compound & space group & system & theory & remark & engineering shear strain at peak shear stress [%] \\
\hline
Si & Fd-3m, cubic & shear plane (111), shear direction [-1-12], remaining stresses zero & DFT-r2SCAN & not checked against measurements; in r2SCAN an instability sets in before the peak & 24.5 \\